Simulation summary

| compound | space group | method | film's extinction coefficient k at 193 nm | film's refractive index n at 193 nm |
|---|---|---|---|---|
| Mg$_{19}$Zn$_{8}$N$_{18}$ | I4/mmm, tetragonal | r2SCAN with the gap of HSE06, with independent particles | 1.16 | 2.20 |
| Ca$_{2}$GeSe$_{4}$ | Pnma, orthorhombic | r2SCAN with the gap of HSE06, with independent particles | 2.01 | 2.56 |
| PbGeO$_{3}$ | R$\bar{3}$, rhombohedral | r2SCAN+rVV10 with the gap of HSE06, with independent particles | 1.36 | 1.99 |
| PtB | P$\bar{3}$m1, trigonal | r2SCAN, with independent particles | 1.84 | 2.02 |